IrH(PF₃)₄* on Al/Ir-terminated IrAl(110) was studied in rev-vdW-DF2, where its maximum Ir-P bond length within the adsorbate equals 2.25 Å, its maximum F-P bond length within the adsorbate equals 1.58 Å and its internal Ir-H bond length of the adsorbate equals 1.65 Å. An O atom (bonded to 2 Hf at 2.05 to 2.09 Å and 2 La at 2.47 to 3.07 Å; 0.4 Å into the amorphous HfO2 from the interface) in a stack of amorphous La2O3 on amorphous HfO2 was studied in r²SCAN ΔSCF on HSE06 geometries (remark: atoms' shifts narrowly missed their lab check; one small model of the interface; includes this model's interface dipole), where its ΔEB(O 1s) referenced to the average line position inside the a-La₂O₃ layer equals 1.03 eV. The (112) surface plane of scandium trialuminide (L12 structure, unreconstructed, vicinal to (111), second lowest-energy edge termination in PBEsol at midway chemical potentials, whose least coordinated atom is Al with 7 neighbours, with 0.33 fewer Sc atoms per period than the crystal and its terraces would have) was studied in DFT (PBEsol) (remark: not checked against measurements), where its work function Φ equals 4.14 eV. Within r²SCAN + transition-state theory with r²SCAN vibrations, Zr₄Al₃ (P6/mmm) (stoichiometric crystal) (remark: this method missed its lab check on diffusion in compounds; leaves out a mechanism that could be faster; uses lower magnetic states in which it wasn't relaxed; a lower path may exist) is found to have an activation energy for net-transport (non-tracer) diffusion of Zr in the basal plane at 300 °C of 4.94 eV, a common logarithm of the basal-plane net-transport diffusivity (not the tracer value) of zirconium in cm²/s at 100 °C of -66.9, a common logarithm of the basal-plane net-transport diffusivity (not the tracer value) of zirconium in cm²/s at 300 °C of -43.6, a common logarithm of the basal-plane net-transport diffusivity (not the tracer value) of zirconium in cm²/s at 400 °C of -37.2, a D0 of Zr for net transport (not tracer), ⟂ c of 0.7 cm²/s and an activation volume for net-transport (non-tracer) diffusion of Zr in the basal plane of 0.80 atomic volumes. Within r²SCAN with HSE06 band edges, a Moᵢ center in hafnium oxide (P4₂/nmc) (in the growth that favours it most, with chemical potentials relative to the elements of 0 eV for Mo) (remark: a lower state may be missing; an unsure finite-size correction; not checked against measurements) is found to have an E_f(q = +4, EF = E_VBM) of -8.41 eV and an E_f(q = +3, EF = E_VBM) of -5.73 eV. Within LAK on r²SCAN geometries, a Zn atom (with a share of the trapped electrons; neighbours O at 1.96, 2.00 and 2.15 Å; nearest metal Zn at 2.60 Å; 1.76 Å from the defect) at an O vacancy holding one H (charge -1; as H on metal; the missing O was bonded to 1 In and 3 Zn; nearest metals Zn at 1.5 Å, Zn at 1.8 Å, In at 2.0 Å, Zn at 2.5 Å and Zn at 3.1 Å) in amorphous In-Zn oxide (In:Zn = 1:3) (remark: such values missed their lab check; a learned potential made the glass; it may ionize in a larger cell; metals trap two of the electrons, and in HSE06 such forms are almost never as stable as charge +1) is found to have an electric quadrupole interaction constant C_Q(⁶⁷Zn) of 16.4 MHz and an asymmetry parameter of the nuclear quadrupole interaction of 0.66. Within a mean-field microkinetic model on r²SCAN+rVV10//rev-vdW-DF2 (worse than guessing on published processes), thermal ALD of RuSi on Ru/Si-terminated CsCl-type RuSi(110) from Ru(acac)3, then SiH3Cl (doses: 10 Pa for 2 s then 100 Pa for 10 s, with 5 s purges, acac: acetylacetonate) (remark: this model missed its lab check; the model has no sink for the precursor's carbon, so any that stays limits growth; saturation is unsure, as dense layers rebuild the surface; no growth of RuSi, with solid C favoured; that may be false, as this functional puts deposition too far uphill) is found to have a net Ru GPC at 200 °C of 0.00 atoms/nm², a net Si GPC at 200 °C of 0.00 atoms/nm², a net Ru GPC at 300 °C of 0.00 atoms/nm² and a net Si GPC at 300 °C of 0.00 atoms/nm². Hf on Ru's site in hcp Ru (P63/mmc) was studied in r2SCAN meta-GGA (remark: the same calculation in PBEsol missed its lab check), where its minimum principal component of the elastic dipole tensor (positive = expansive) equals 11.9 eV, its second-largest principal component of the elastic dipole tensor (positive if the defect expands the lattice) equals 11.9 eV and its elastic dipole tensor, max. principal value (> 0 for expansion) equals 16.5 eV. the reaction IrO(EtCp)* → IrO* + (EtCp)* on Ir(111) was studied in rev-vdW-DF2 (remark: a much lower path may exist; DFT didn't follow the whole path), where its Ir-C separation at the saddle point for the dissociating bond equals 2.67 Å, its magnitude of the imaginary frequency at the transition state in the rigid-slab approximation equals 16 cm⁻¹, its net QTAIM charge on the adsorbate in the transition state equals -0.49 e and its ZPE(TS) − ZPE(reactant state) equals -0.05 eV. Within LAK on r²SCAN geometries, an O atom (bonded to 1 In and 2 Ga; to 2 In and 2 Ga without the defect; 2.34 Å from the defect) at interstitial H (charge -1; as a hydroxyl; nearest metals Ga at 2.3 Å, Zn at 2.3 Å, In at 2.6 Å, Ga at 2.8 Å and Ga at 3.0 Å) in amorphous In-Ga-Zn oxide (In:Ga:Zn = 1:2:1) (remark: such values missed their lab check; a learned potential made the glass; it may ionize in a larger cell; metals trap two of the electrons, and in HSE06 such forms are almost never as stable as charge +1) is found to have a NQCC C_Q for ¹⁷O of 4.66 MHz. (Ga, F)-codoped ZrO₂ in the antipolar Pbca structure (3.12% cation and 1.56% anion substitution, respectively) (stress-free, one quasi-random Zr31GaO63F cell) was studied in r²SCAN+rVV10, where its Bader charge of Ga (average) equals 2.02 e, its Bader charge of Zr (average) equals 2.69 e, its Bader charge of O (average) equals -1.34 e and its Bader charge of F (average) equals -0.81 e. CH₃NC(a) → CH₃N(a) + C(a) on the molybdenum (321) surface was studied in harmonic transition-state theory on r²SCAN+rVV10//rev-vdW-DF2 (remark: the same calculation in rev-vdW-DF2 missed its lab check on barriers), where its log10 k_fwd (s⁻¹) at 200 °C equals 4.5, its log10 k_fwd (s⁻¹) at 300 °C equals 6.0, its log10 k_fwd (s⁻¹) at 400 °C equals 7.1 and its log10 kb (s⁻¹ per site, unit coverages) at 300 °C equals -0.9. Within r²SCAN ΔSCF on r²SCAN+rVV10 geometries, a C atom (in C12H15Ru; bonded to H and 2 C; one of 3 alike) of reacted (benzene)(1,3-cyclohexadiene)ruthenium (turned into C12H15Ru (with H from the slab, on Si)) on Si₀.₅Ge₀.₅(100)-2×1 with 1 ML of H (one on every dimer atom) (coverage 0.82 per nm²) (remark: not checked against measurements; one random arrangement of the alloy; other products may be lower) is found to have an initial-state part of the C 1s shift (relative to C bonded to H, 2 C and Ru in gaseous Ru(C6H6)(chd), 1.41, 1.42 and 2.24 Å from its heavy neighbours) of 0.67 eV. gaseous MoCpH2⁻ (quintet, anion of: (cyclopentadienyl)dihydridomolybdenum) was studied in ωB97X-D3(BJ), where its Hirshfeld charge on Mo equals 0.04 e, its Hirshfeld charge on the Cp ligand equals -0.50 e, its Hirshfeld charge on each terminal H atom bonded to the central Mo equals -0.27 e, its net Hirshfeld spin population at the Mo site equals 3.54, its total Hirshfeld spin population of the C5H5 fragment equals 0.35 and its spin population (Hirshfeld) of each terminal hydrogen attached to the central molybdenum equals 0.05. An O atom (neighbours Zn at 1.96 Å (which has 4 O), In at 2.15 Å (5 O), In at 2.16 Å (5 O), Zn at 2.36 Å (6 O); H at 2.26 Å; 2.26 Å from the defect) at interstitial H (charge 0; as H on metal; nearest metals Zn at 1.7 Å, Zn at 1.8 Å, In at 2.4 Å, Zn at 2.5 Å and In at 3.2 Å) in amorphous InGaZnO₄ (a-InGaZnO₄) was studied in LAK on r²SCAN geometries (remark: a learned potential made the glass; this form is never the stable one in HSE06), where its s-orbital spin population in the atom's PAW sphere equals 0.006 electrons and its p-orbital spin population in the atom's PAW sphere equals 0.169 electrons. Within PBEsol (partly with r²SCAN force constants) + T-matrix and Boltzmann transport, C on Be's site in wurtzite BeO (P63mc) (charge -4, C relaxed off the site, like an interstitial beside a vacancy, no free-carrier scattering, averaged over directions) (remark: the same calculation in r2SCAN missed its lab check on dopants that give free carriers; the defect's scattering is probably a little low) is found to have a critical defect concentration for a 10% drop in κL at 300 K of 2.7e+18 cm⁻³ and a critical defect concentration for a 50% drop in κL at 300 K of 2.8e+19 cm⁻³.